At the r²SCAN level, a (001)-oriented MoCo2B4 surface (space group Immm) (slab thickness = 6.2 Å) shows a density of states N(E) averaged over approximately EF ± 0.2 eV of 0.595 states/eV per atom.
At the GGA-PBEsol level, a (111) film of TiCo3 (about 8 Å thick, with Pt for the outermost Co) shows a work function of 5.4 eV.
According to GGA-PBE, the (110) surface of NiW (space group P4/mmm) (9.4 Å film) has a work function of 4.4 eV.
In experiments on ZrSi2 (Cmcm), the work function is 3.95 eV. According to DFT-LDA, a (110)-oriented C49 ZrSi2 surface (slab thickness = 14.3 Å) has a work function of 3.4 eV.